Computed values

| formula | space group | case | theory | result |
|---|---|---|---|---|
| monoclinic Cu₃Ag₂Ni (100) surface | C2/m, monoclinic | 8.0 Å thick | PBEsol | mean NN distance 2.527 Å; vertical distance between the film's topmost and bottommost nuclei 6.840 Å; shortest interatomic distance 2.451 Å |
| WAu | Pm-3m | - | PBEsol | mean NN distance 2.773 Å; W–neighbour distance averaged over the 8 closest atoms 2.773 Å; Au–neighbour distance averaged over the 8 closest atoms 2.773 Å |
| FeNi₃ | - | thin film exposing the (111) face, ~10 Å thick, outermost Ni replaced by Pd | PBE | mean NN distance 2.481 Å; height difference Δz between the highest and lowest atoms 8.624 Å; nearest-neighbor distance between a substituted site and the rest of the film 2.523 Å |
| TiMoS4 | Cm | sheet, 1 layer | PBE+D3(BJ) | mean NN distance 2.403 Å; height difference Δz between the highest and lowest atoms 3.091 Å; lattice parameter a 3.199 Å; unit-cell edge length b 5.634 Å |
| trigonal AlCoW (0001) surface | P3₁12, trigonal | 4.3 Å thick | LDA | mean NN distance 2.428 Å; vertical distance between the film's topmost and bottommost nuclei 2.853 Å; shortest interatomic distance 2.363 Å |
| rutile magnesium difluoride (100) surface | - | 11.6 Å thick | PBEsol | mean NN distance 1.957 Å; vertical distance between the film's topmost and bottommost nuclei 11.25 Å; shortest interatomic distance 1.904 Å |
| wurtzite zinc monosulfide (11-20) surface | - | 7.7 Å thick | r2SCAN | mean NN distance 2.269 Å; vertical distance between the film's topmost and bottommost nuclei 5.961 Å; shortest interatomic distance 2.242 Å |
| tetragonal hafnium(IV) oxide (100) surface | P4₂/nmc, tetragonal | 10.8 Å thick | PBE | mean NN distance 2.037 Å; vertical distance between the film's topmost and bottommost nuclei 9.421 Å; shortest interatomic distance 2.012 Å |
| monoclinic LiAsSe₂ (110) surface | C2/m, monoclinic | 5.4 Å thick | PBEsol | mean NN distance 2.446 Å; vertical distance between the film's topmost and bottommost nuclei 3.076 Å; shortest interatomic distance 2.348 Å |
| tetragonal NiRuSi₄ (101) surface | P4/mmm, tetragonal | 12.7 Å thick | r2SCAN | mean NN distance 2.305 Å; vertical distance between the film's topmost and bottommost nuclei 10.78 Å |
| hexagonal ZrHf₅ (11-20) surface | P-6m2, hexagonal | 6.3 Å thick | PBEsol | mean NN distance 2.981 Å; vertical distance between the film's topmost and bottommost nuclei 4.480 Å; shortest interatomic distance 2.974 Å |
| CdI2-type cobalt(IV) oxide | - | two-dimensional crystal, number of layers: 1 | r²SCAN+D3(BJ) | mean NN distance 1.857 Å; height difference Δz between the highest and lowest atoms 1.873 Å; lattice parameter a 2.778 Å |
| rhombohedral Bi₂Nb₃Ti₃ (10-10) surface | R32, rhombohedral | 4.3 Å thick | PBEsol | mean NN distance 2.640 Å; vertical distance between the film's topmost and bottommost nuclei 3.196 Å; shortest interatomic distance 2.469 Å |
| orthorhombic nickel monosilicide (010) surface | Pmmn, orthorhombic | 8.1 Å thick | PBEsol | mean NN distance 2.303 Å; vertical distance between the film's topmost and bottommost nuclei 6.474 Å; shortest interatomic distance 2.258 Å |
| NbTi | Cmmm | (100) surface, 8.1 Å film | PBEsol | mean NN distance 2.706 Å; vertical distance between the film's topmost and bottommost nuclei 6.186 Å; shortest interatomic distance 2.667 Å |
| CrB-type YGe | Cmcm | (110) surface, 12.0 Å film | PBE | mean NN distance 2.810 Å; vertical distance between the film's topmost and bottommost nuclei 10.40 Å; shortest interatomic distance 2.689 Å |